[HSE06] TlIn4I5 (R-3m), neutral In-on-I antisite (site 1 of 3), 30-atom cell, from the pure elements (remark: doubtful: it includes the strain energy of another functional's geometry): E_f = 3.01 eV